DFT results

compound, space group, case, functional, remark, result
rock-salt NaBr, Fm-3m, "neutral Br vacancy, 32-atom cell", PBEsol, -, average outward relaxation of the first-neighbor shell around the defect -0.019 angstrom; maximum host-atom displacement 0.019 angstrom
V4AgLuO12, P-1, "point defect Vac_O^{0} (site 6 of 6), 36 atoms per supercell", PBEsol, -, average outward relaxation of the first-neighbor shell around the defect 0.167 angstrom; maximum host-atom displacement 0.185 angstrom
SbFeO3, R3m, "point defect Sb_Fe^{0}, 30 atoms per supercell", PBE, doubtful: the result may have an error that comes from the set-up or the analysis, average outward relaxation of the first-neighbor shell around the defect -0.029 angstrom
ZrHf2Se6, P-3m1, "point defect Zr_Hf^{0}, 36 atoms per supercell", PBE+D3(BJ), -, average outward relaxation of the first-neighbor shell around the defect 0.017 angstrom; maximum host-atom displacement 0.018 angstrom